Relaxed structures from a DFT study of Bi on Ge's site at the perfect screw dislocation in Ge (Fd-3m)

They can include metastable forms and reference structures, such as a clean host or a free molecule. Learned potentials proposed many of the starting structures, and made any amorphous part.

The defect in the dipole's cell (BiGe575, net moment 0.9 μB), relaxed in r2SCAN:
576
Lattice="21.2816 -19.7002 2.0054 20.7081 19.7002 -2.014 0 0 16.0607" pbc="T T T"
Ge 30.172 10.258 -1.001
Ge 27.837 9.487 -0.769
Ge 13.867 6.902 -0.658
Ge 13.873 9.36 -0.724
Ge 25.521 6.2 -0.554
Ge 16.189 10.206 -0.584
Ge 23.174 10.289 -0.564
Ge 16.189 12.666 -0.554
Ge 25.488 13.595 -0.606
Ge 18.553 6.138 -0.486
Ge 20.867 6.984 -0.474
Ge 20.858 9.444 -0.521
Ge 23.168 12.75 -0.515
Ge 18.503 13.508 -0.474
Ge 18.585 3.681 -0.338
Ge 18.48 15.966 -0.339
Ge 20.785 16.823 -0.316
Ge 20.723 19.278 -0.061
Ge 16.445 0.379 -0.03
Ge 40.818 0.404 -0.002
Ge 14.188 -0.474 0.05
Ge 5.841 0.475 0.089
Ge 25.728 -3.689 0.41
Ge 14.114 -2.938 0.372
Bi 30.177 0.527 0.401
Ge 5.715 2.923 0.375
Ge 36.075 3.621 0.384
Ge 33.757 2.751 0.503
Ge 28.046 -2.862 0.558
Ge 8.048 3.671 0.629
Ge 11.826 -6.294 0.746
Ge 11.835 -3.875 0.665
Ge 8.047 6.15 0.733
Ge 30.459 -6.97 0.876
Ge 31.353 6.983 0.887
Ge 10.361 9.419 1.011
Ge 31.358 9.442 0.957
Ge 9.472 -6.982 1.085
Ge 10.361 6.952 1.092
Ge 32.774 -6.166 1.229
Ge 28.994 6.302 1.234
Ge 12.697 10.191 1.235
Ge 32.779 -3.682 1.34
Ge 28.977 3.881 1.316
Ge 26.675 10.297 1.29
Ge 26.675 12.764 1.348
Ge 7.066 -2.771 1.438
Ge 12.753 2.798 1.406
Ge 15.052 6.105 1.398
Ge 17.364 9.401 1.44
Ge 24.349 9.476 1.426
Ge 15.015 13.482 1.44
Ge 22.039 6.169 1.542
Ge 17.371 6.942 1.493
Ge 24.353 7.016 1.463
Ge 19.68 10.244 1.485
Ge 19.671 12.702 1.527
Ge 21.984 13.548 1.517
Ge 4.752 -3.637 1.562
Ge 35.114 -2.942 1.577
Ge 26.702 2.924 1.6
Ge 15.071 3.644 1.553
Ge 10.755 -0.568 1.674
Ge 19.757 2.857 1.706
Ge 22.062 3.709 1.685
Ge 21.953 16.005 1.66
Ge 34.984 -0.496 1.854
Ge 26.619 0.46 1.949
Ge 17.537 -0.455 2.038
Ge 24.361 -0.401 2.018
Ge 2.295 0.44 1.985
Ge 12.97 0.37 1.965
Ge 19.836 0.403 1.987
Ge 37.303 0.374 1.976
Ge 6.975 -0.339 2.119
Ge 20.044 -16.841 2.268
Ge 22.349 -15.984 2.293
Ge 22.23 -3.702 2.307
Ge 17.593 -2.911 2.278
Ge 37.257 2.823 2.343
Ge 22.321 -13.526 2.432
Ge 19.952 -7.002 2.44
Ge 15.286 -3.755 2.382
Ge 24.536 -2.85 2.353
Ge 4.546 3.742 2.388
Ge 17.658 -12.766 2.473
Ge 24.636 -12.686 2.512
Ge 17.647 -10.304 2.527
Ge 24.632 -10.226 2.546
Ge 19.965 -9.462 2.483
Ge 15.301 -6.211 2.523
Ge 22.266 -6.16 2.452
Ge 15.336 -13.608 2.564
Ge 26.951 -6.925 2.626
Ge 10.625 -2.893 2.611
Ge 12.987 -9.493 2.735
Ge 26.95 -9.383 2.688
Ge 12.988 -7.043 2.741
Ge 29.298 -3.649 2.709
Ge 32.554 3.648 2.658
Ge 29.289 -6.127 2.821
Ge 9.202 3.007 2.762
Ge 32.543 6.117 2.813
Ge 9.105 0.598 3.047
Ge 30.174 10.274 3.022
Ge 33.983 -7.055 3.231
Ge 8.299 -6.125 3.164
Ge 11.55 6.113 3.171
Ge 8.316 -3.652 3.284
Ge 30.03 0.649 3.311
Ge 30.198 3.068 3.263
Ge 11.552 3.643 3.316
Ge 27.834 7.039 3.301
Ge 13.867 9.394 3.295
Ge 27.84 9.496 3.281
Ge 31.61 -2.886 3.372
Ge 13.874 6.929 3.363
Ge 16.191 10.212 3.43
Ge 23.171 10.281 3.449
Ge 25.484 13.582 3.396
Ge 18.546 6.13 3.526
Ge 25.518 6.206 3.469
Ge 20.861 6.977 3.537
Ge 20.854 9.436 3.491
Ge 16.185 12.67 3.458
Ge 23.166 12.74 3.496
Ge 18.499 13.515 3.541
Ge 36.286 -3.759 3.582
Ge 3.548 -2.836 3.63
Ge 16.263 2.816 3.62
Ge 25.532 3.747 3.603
Ge 38.593 -2.912 3.69
Ge 23.228 2.893 3.716
Ge 18.573 3.67 3.673
Ge 18.477 15.975 3.678
Ge 20.781 16.827 3.703
Ge 38.541 -0.454 3.926
Ge 27.886 -0.368 3.949
Ge 3.384 -0.391 3.981
Ge 20.99 -0.424 4.029
Ge 16.307 0.371 3.991
Ge 23.268 0.439 4.008
Ge 33.967 0.379 3.994
Ge 40.841 0.403 3.982
Ge 20.703 19.281 3.979
Ge 13.988 -0.49 4.1
Ge 5.641 0.461 4.068
Ge 23.524 -16.807 4.273
Ge 18.864 -16.029 4.31
Ge 18.759 -3.733 4.304
Ge 21.064 -2.879 4.282
Ge 21.149 -12.722 4.45
Ge 18.787 -6.191 4.441
Ge 25.727 -3.654 4.431
Ge 14.112 -2.938 4.387
Ge 31.781 -0.594 4.406
Ge 5.714 2.923 4.391
Ge 36.071 3.645 4.417
Ge 18.833 -13.568 4.459
Ge 25.808 -13.502 4.522
Ge 21.138 -10.262 4.493
Ge 23.457 -9.422 4.538
Ge 16.473 -7.03 4.518
Ge 23.446 -6.961 4.487
Ge 14.166 -12.786 4.623
Ge 16.479 -9.489 4.551
Ge 25.765 -6.119 4.587
Ge 11.779 -3.686 4.642
Ge 28.043 -2.802 4.571
Ge 33.754 2.8 4.572
Ge 28.129 -12.688 4.696
Ge 14.164 -10.33 4.692
Ge 28.129 -10.232 4.711
Ge 11.781 -6.164 4.749
Ge 7.992 3.858 4.684
Ge 8.002 6.278 4.764
Ge 30.466 -6.989 4.896
Ge 31.354 6.961 4.892
Ge 30.458 -9.45 4.967
Ge 10.366 9.425 5.027
Ge 31.354 9.426 4.967
Ge 9.466 -6.962 5.113
Ge 10.357 6.965 5.101
Ge 32.823 -6.302 5.226
Ge 32.837 -3.882 5.307
Ge 29.031 6.185 5.263
Ge 12.697 10.202 5.279
Ge 26.654 10.325 5.307
Ge 7.076 -2.812 5.419
Ge 29.016 3.711 5.385
Ge 15.051 6.087 5.41
Ge 24.341 9.476 5.443
Ge 26.656 12.779 5.37
Ge 12.763 2.759 5.452
Ge 17.369 6.935 5.509
Ge 24.342 7.016 5.481
Ge 17.364 9.397 5.453
Ge 19.682 10.242 5.498
Ge 19.676 12.703 5.537
Ge 15.02 13.479 5.462
Ge 21.992 13.552 5.528
Ge 4.758 -3.658 5.563
Ge 35.116 -2.941 5.591
Ge 26.693 2.93 5.624
Ge 15.079 3.621 5.571
Ge 22.029 6.174 5.557
Ge 9.073 0.551 5.688
Ge 19.749 2.858 5.718
Ge 22.053 3.716 5.698
Ge 21.965 16.012 5.67
Ge 35.196 -0.478 5.901
Ge 17.529 -0.457 6.006
Ge 6.858 -0.387 5.983
Ge 24.471 -0.393 6.03
Ge 19.809 0.403 5.978
Ge 37.453 0.377 5.996
Ge 26.77 0.484 5.954
Ge 12.852 0.325 6.129
Ge 2.294 0.438 6.051
Ge 20.049 -16.844 6.277
Ge 22.354 -15.994 6.303
Ge 22.236 -3.693 6.327
Ge 17.584 -2.911 6.285
Ge 37.283 2.821 6.35
Ge 22.327 -13.534 6.445
Ge 15.28 -3.761 6.401
Ge 24.545 -2.841 6.381
Ge 4.543 3.74 6.4
Ge 17.659 -12.755 6.492
Ge 24.642 -12.692 6.527
Ge 17.65 -10.296 6.544
Ge 19.967 -9.455 6.501
Ge 19.956 -6.996 6.46
Ge 15.299 -6.218 6.53
Ge 22.271 -6.152 6.47
Ge 15.341 -13.595 6.593
Ge 24.631 -10.235 6.56
Ge 26.947 -6.957 6.633
Ge 9.203 2.873 6.63
Ge 12.978 -9.495 6.718
Ge 26.957 -9.422 6.695
Ge 12.978 -7.035 6.705
Ge 29.272 -3.675 6.695
Ge 32.508 3.641 6.703
Ge 29.273 -6.144 6.829
Ge 10.626 -3.021 6.775
Ge 32.524 6.115 6.835
Ge 31.753 -0.642 7.013
Ge 30.17 10.26 7.031
Ge 10.725 -0.612 7.062
Ge 8.278 -6.121 7.19
Ge 31.63 -3.055 7.242
Ge 11.53 6.106 7.179
Ge 33.983 -7.044 7.293
Ge 8.276 -3.654 7.333
Ge 11.512 3.633 7.3
Ge 27.824 7.048 7.268
Ge 13.876 9.354 7.303
Ge 27.833 9.497 7.266
Ge 30.2 2.884 7.384
Ge 13.869 6.898 7.371
Ge 16.191 10.202 7.444
Ge 25.485 13.599 7.425
Ge 18.552 6.139 7.544
Ge 25.515 6.204 7.479
Ge 20.856 9.445 7.51
Ge 23.172 10.29 7.466
Ge 16.193 12.661 7.472
Ge 23.167 12.751 7.516
Ge 36.289 -3.764 7.59
Ge 3.57 -2.838 7.635
Ge 16.279 2.826 7.647
Ge 25.521 3.747 7.627
Ge 20.864 6.986 7.557
Ge 18.506 13.506 7.555
Ge 38.592 -2.912 7.713
Ge 23.218 2.895 7.726
Ge 18.583 3.682 7.693
Ge 18.485 15.964 7.688
Ge 20.789 16.822 7.713
Ge 33.885 0.325 7.865
Ge 38.55 -0.458 7.987
Ge 3.526 -0.39 8.002
Ge 20.963 -0.423 8.022
Ge 27.846 -0.392 8.046
Ge 16.442 0.38 8.001
Ge 23.257 0.438 7.981
Ge 40.827 0.406 8.022
Ge 20.731 19.278 7.964
Ge 14.186 -0.474 8.081
Ge 5.843 0.475 8.117
Ge 23.518 -16.805 8.297
Ge 18.878 -16.021 8.322
Ge 18.75 -3.728 8.316
Ge 21.054 -2.877 8.295
Ge 30.065 0.553 8.316
Ge 25.744 -3.668 8.444
Ge 14.114 -2.937 8.403
Ge 5.716 2.922 8.404
Ge 36.078 3.624 8.418
Ge 18.841 -13.564 8.47
Ge 25.811 -13.502 8.546
Ge 21.155 -12.72 8.46
Ge 21.142 -10.263 8.506
Ge 16.463 -7.03 8.535
Ge 23.448 -6.963 8.502
Ge 18.778 -6.187 8.455
Ge 33.765 2.755 8.545
Ge 14.149 -12.774 8.642
Ge 16.472 -9.49 8.568
Ge 23.459 -9.422 8.551
Ge 25.768 -6.129 8.597
Ge 28.061 -2.822 8.596
Ge 14.145 -10.306 8.705
Ge 11.835 -3.874 8.696
Ge 8.048 3.669 8.659
Ge 28.124 -12.668 8.763
Ge 28.126 -10.215 8.757
Ge 11.825 -6.294 8.777
Ge 8.047 6.148 8.764
Ge 30.465 -6.98 8.905
Ge 31.35 6.976 8.912
Ge 30.464 -9.446 8.984
Ge 10.362 9.414 9.043
Ge 31.357 9.437 8.984
Ge 9.471 -6.981 9.117
Ge 10.361 6.948 9.123
Ge 32.787 -6.198 9.254
Ge 28.984 3.862 9.329
Ge 28.996 6.284 9.251
Ge 12.702 10.177 9.266
Ge 26.669 10.306 9.32
Ge 32.799 -3.728 9.353
Ge 12.753 2.799 9.438
Ge 15.051 6.106 9.431
Ge 26.672 12.771 9.38
Ge 7.065 -2.77 9.469
Ge 17.37 6.942 9.525
Ge 24.349 7.02 9.495
Ge 17.363 9.401 9.472
Ge 24.346 9.479 9.458
Ge 19.679 10.244 9.517
Ge 15.02 13.473 9.468
Ge 21.983 13.548 9.549
Ge 4.751 -3.635 9.594
Ge 35.123 -2.949 9.603
Ge 26.706 2.924 9.629
Ge 15.071 3.645 9.585
Ge 22.036 6.172 9.573
Ge 19.67 12.702 9.559
Ge 10.754 -0.567 9.704
Ge 19.753 2.858 9.738
Ge 22.057 3.713 9.716
Ge 21.952 16.005 9.692
Ge 35.031 -0.498 9.874
Ge 24.373 -0.399 10.036
Ge 2.301 0.44 10.012
Ge 12.97 0.371 9.996
Ge 19.826 0.405 10.021
Ge 37.337 0.375 9.999
Ge 26.631 0.461 9.959
Ge 17.53 -0.454 10.071
Ge 6.973 -0.338 10.15
Ge 20.048 -16.84 10.296
Ge 22.351 -15.983 10.322
Ge 22.231 -3.701 10.336
Ge 17.589 -2.911 10.309
Ge 15.284 -3.756 10.412
Ge 24.536 -2.846 10.381
Ge 37.269 2.824 10.37
Ge 4.547 3.741 10.418
Ge 22.323 -13.525 10.461
Ge 17.658 -12.764 10.504
Ge 24.637 -12.686 10.541
Ge 19.965 -9.461 10.513
Ge 19.952 -7.002 10.47
Ge 22.267 -6.158 10.482
Ge 15.337 -13.607 10.595
Ge 17.648 -10.303 10.557
Ge 24.634 -10.226 10.575
Ge 15.299 -6.212 10.553
Ge 10.624 -2.893 10.641
Ge 26.951 -9.383 10.717
Ge 26.955 -6.925 10.653
Ge 29.311 -3.659 10.723
Ge 32.552 3.648 10.68
Ge 12.984 -9.496 10.765
Ge 12.987 -7.045 10.771
Ge 29.294 -6.132 10.847
Ge 9.201 3.007 10.793
Ge 32.546 6.116 10.838
Ge 30.094 0.6 10.951
Ge 30.174 10.274 11.048
Ge 9.103 0.598 11.079
Ge 8.298 -6.122 11.194
Ge 30.205 3.01 11.244
Ge 11.549 6.113 11.203
Ge 33.993 -7.075 11.259
Ge 8.316 -3.65 11.315
Ge 11.552 3.643 11.348
Ge 27.836 7.04 11.313
Ge 13.866 9.395 11.332
Ge 27.841 9.496 11.302
Ge 31.638 -2.933 11.363
Ge 13.873 6.93 11.397
Ge 25.482 13.583 11.429
Ge 25.519 6.207 11.497
Ge 20.853 9.438 11.523
Ge 16.191 10.212 11.463
Ge 23.169 10.282 11.481
Ge 16.184 12.669 11.492
Ge 23.165 12.741 11.529
Ge 36.295 -3.771 11.605
Ge 25.532 3.749 11.625
Ge 18.545 6.131 11.558
Ge 20.859 6.979 11.569
Ge 18.498 13.515 11.574
Ge 38.6 -2.916 11.718
Ge 3.546 -2.835 11.662
Ge 16.262 2.818 11.652
Ge 23.229 2.896 11.744
Ge 18.572 3.672 11.706
Ge 18.475 15.975 11.712
Ge 20.779 16.827 11.736
Ge 38.566 -0.457 11.949
Ge 27.975 -0.35 11.903
Ge 3.382 -0.391 12.014
Ge 16.305 0.372 12.025
Ge 23.274 0.441 12.024
Ge 34.018 0.381 11.988
Ge 40.859 0.403 12.01
Ge 20.702 19.28 12.015
Ge 13.987 -0.489 12.132
Ge 20.994 -0.423 12.055
Ge 5.639 0.462 12.1
Ge 31.811 -0.596 12.207
Ge 23.526 -16.807 12.302
Ge 18.872 -16.027 12.339
Ge 18.759 -3.732 12.333
Ge 21.064 -2.878 12.311
Ge 14.111 -2.937 12.417
Ge 5.713 2.923 12.422
Ge 36.084 3.648 12.442
Ge 18.837 -13.567 12.488
Ge 21.152 -12.72 12.479
Ge 21.141 -10.26 12.523
Ge 16.473 -7.029 12.548
Ge 23.452 -6.956 12.515
Ge 18.787 -6.19 12.47
Ge 25.742 -3.645 12.452
Ge 25.808 -13.503 12.552
Ge 16.48 -9.488 12.581
Ge 23.46 -9.418 12.567
Ge 25.772 -6.112 12.613
Ge 28.06 -2.783 12.574
Ge 33.771 2.8 12.578
Ge 14.167 -12.785 12.652
Ge 28.13 -12.689 12.726
Ge 14.164 -10.329 12.721
Ge 28.129 -10.233 12.74
Ge 11.779 -3.685 12.672
Ge 7.992 3.859 12.715
Ge 11.781 -6.164 12.778
Ge 8.002 6.279 12.795
Ge 30.466 -6.991 12.924
Ge 31.359 6.963 12.915
Ge 30.458 -9.451 12.997
Ge 31.355 9.428 12.993
Ge 9.466 -6.962 13.141
Ge 10.356 6.967 13.133
Ge 10.364 9.428 13.059
Ge 32.828 -6.322 13.247
Ge 32.848 -3.907 13.317
Ge 29.015 3.71 13.339
Ge 29.035 6.183 13.267
Ge 12.693 10.21 13.315
Ge 26.657 10.32 13.334
Ge 7.074 -2.811 13.45
Ge 15.05 6.089 13.444
Ge 26.658 12.775 13.399
Ge 12.763 2.759 13.484
Ge 17.369 6.936 13.541
Ge 24.346 7.015 13.51
Ge 17.363 9.398 13.486
Ge 24.343 9.475 13.474
Ge 19.681 10.243 13.53
Ge 15.017 13.482 13.495
Ge 4.757 -3.657 13.596
Ge 35.123 -2.954 13.609
Ge 26.699 2.93 13.642
Ge 15.079 3.622 13.604
Ge 22.032 6.173 13.587
Ge 19.675 12.703 13.57
Ge 21.99 13.552 13.561
Ge 9.072 0.551 13.72
Ge 19.751 2.858 13.748
Ge 22.055 3.715 13.726
Ge 21.963 16.012 13.703
Ge 35.234 -0.491 13.899
Ge 26.808 0.478 13.909
Ge 17.534 -0.457 14.035
Ge 6.856 -0.386 14.015
Ge 24.494 -0.393 14.036
Ge 19.817 0.403 14.007
Ge 37.479 0.377 14.014
Ge 2.292 0.438 14.085
Ge 12.852 0.325 14.161
Ge 20.054 -16.845 14.307
Ge 22.358 -15.993 14.333
Ge 17.585 -2.911 14.315
Ge 15.281 -3.759 14.431
Ge 22.241 -3.691 14.353
Ge 24.553 -2.841 14.402
Ge 37.287 2.819 14.377
Ge 4.543 3.741 14.431
Ge 22.329 -13.534 14.475
Ge 17.663 -12.753 14.521
Ge 19.969 -9.453 14.53
Ge 19.958 -6.994 14.488
Ge 22.274 -6.151 14.498
Ge 15.345 -13.59 14.621
Ge 24.643 -12.691 14.556
Ge 17.652 -10.293 14.573
Ge 24.633 -10.234 14.589
Ge 15.3 -6.216 14.56
Ge 12.979 -9.492 14.748
Ge 26.959 -9.42 14.724
Ge 12.978 -7.033 14.734
Ge 26.95 -6.954 14.66
Ge 29.274 -3.663 14.702
Ge 9.202 2.874 14.661
Ge 32.552 3.684 14.709
Ge 10.626 -3.021 14.805
Ge 31.887 -0.699 14.789
Ge 29.275 -6.136 14.856
Ge 32.54 6.149 14.865
Ge 10.724 -0.612 15.093
Ge 8.278 -6.122 15.219
Ge 31.64 -3.065 15.242
Ge 11.529 6.107 15.21
Ge 33.976 -7.033 15.332
Ge 11.512 3.634 15.331
Ge 27.833 7.035 15.289
Ge 8.276 -3.654 15.362
Ge 30.22 3.058 15.365
Ge 36.282 -3.762 15.623
Ge 25.528 3.742 15.65
Ge 38.586 -2.911 15.746
Ge 3.568 -2.838 15.667
Ge 16.281 2.825 15.677
Ge 33.919 0.324 15.843
Ge 23.223 2.893 15.753
Ge 38.536 -0.458 16.027
Ge 3.524 -0.39 16.036
Ge 20.98 -0.422 16.047
Ge 23.281 0.436 16
Ge 27.72 -0.457 16.061
Ge 23.518 -16.805 16.329
Ge 18.755 -3.725 16.345
Ge 21.061 -2.876 16.323
Ge 18.881 -16.022 16.351
Ge 18.842 -13.565 16.5
Ge 21.154 -12.723 16.49
Ge 21.14 -10.266 16.536
Ge 23.442 -6.971 16.531
Ge 18.783 -6.183 16.485
Ge 25.811 -13.501 16.577
Ge 16.48 -9.482 16.597
Ge 23.456 -9.428 16.581
Ge 16.468 -7.024 16.565
Ge 25.76 -6.145 16.627
Ge 14.163 -12.756 16.671
Ge 14.153 -10.292 16.735
Ge 28.124 -12.665 16.794
Ge 28.126 -10.212 16.787
Ge 30.462 -9.438 17.015
